Crystal  Space group  System  Functional  Surface tellurium vacancy formation energy [eV]
rhombohedral BiGeTe<sub>3</sub>  No. 148  element: Te  r2SCAN+rVV10  1.22
Sb4SiTe7  P-3m1  -  r2SCAN+D4  0.50
PbBi6Te10  R-3m  -  r2SCAN+rVV10  1.68